Simulation summary

Within PBEsol+DMFT, Ca₅CoO₆ (C2/m) is found to have a maximum PM-phase persistent d-shell moment of 2.927 μB and a highest instantaneous on-site magnetic moment of the d electrons of 2.941 μB.
In the lab, undoped Ca3V2O8 (R3c) shows an optical gap of 3.5 eV (fundamental absorption boundary, optical absorption). An iridium-for-calcium substitution (Ir_{Ca}) (site 1 of 2) in Ca₃V₂O₈ (C2/m) (substituted fraction x = 1/12) was studied in HSE06 hybrid DFT (remark: doubtful: the cell's symmetry or starting geometry may have kept it from a lower structure), where its calculated max. energy gap near EF equals 2.676 eV and its calculated occupied-unoccupied gap equals 2.676 eV.
Sc₂ZrCo₃(110) surface (P4/mmm) (thickness t = 8.8 Å) was studied in HSEsol, where its net magnetization equals 0.29 Bohr magnetons per atom.
A neutral tellurium-on-sulfur antisite (Te_{S}) in CdZn₂STe₂ (P3m1) (24-site supercell, all Δμ = 0 relative to the elemental phases) was studied in r²SCAN+D3(BJ)-ATM, where its formation energy E_f equals 0.88 eV.
A neutral gallium vacancy (V_{Ga}) (site 6 of 7) in Ga₇PAs₂Sb₄ (Imm2) (28 atoms per supercell) was studied in HSE06 hybrid DFT, where its calculated max. energy gap near EF equals 0.570 eV and its calculated occupied-unoccupied gap equals 0.000 eV.
Within HSE06 hybrid DFT, a neutral Y-on-Ag antisite in Y2Pd5Ag (I4/mmm) (32-atom cell, from the pure elements) (remark: doubtful: it includes the strain energy of another functional's geometry) is found to have a formation energy E_f of 1.40 eV.
Within PET-OMat-S+D3(BJ) (machine-learned potential), a strontium-for-lanthanum substitution (Sr_{La}) in LaAuS₂ (C2/m) (substituted fraction x = 1/9) is found to have a substitution energy of 1.21 eV.
Within r2SCAN meta-GGA, an antimony-for-silicon substitution (Sb_{Si}) in Ag₃SiF₇ (Cm) (substituted fraction x = 1/4) (remark: doubtful: it relaxed to a cell whose proportions differ from the given one's by over 8%) is found to have a calculated max. energy gap near EF of 0.984 eV and a calculated occupied-unoccupied gap of 0.000 eV.